formula  space group  system  theory  result
Hf3TaMn4  P4/mmm  -  PBEsol  electronic DOS in a window of about ±0.4 eV centered on the Fermi energy 1.098 states/eV per atom; degree of spin polarisation around E_F -20.56 %; largest local spin magnetic moment μ_spin 0.642 Bohr magnetons
anti-rutile Ti2N  -  Ti-site Cd, site fraction 1/16  r2SCAN+SOC  electronic DOS in a window of about ±0.4 eV centered on the Fermi energy 0.530 states/eV per atom